Simulation summary

Compound, Case, Theory, Remark, Adsorbate net charge from Bader charge analysis [e], Work function shift upon adsorption [eV], top harmonic vibrational frequency of the adsorbed species [cm-1]
SiH3 on Cl-precovered Ir(111) (7.8 Cl/nm²), slab area 1.03 × 10⁻¹⁴ cm² per cell, rev-vdW-DF2, "a bond is so stretched that an adsorbate may be little more than its pieces; the layer rearranges into a higher form than its reference, and a lower one may exist; an adsorbed state may be short-lived; the search may have missed a lower arrangement of the layer", 1.20, -0.18, 2179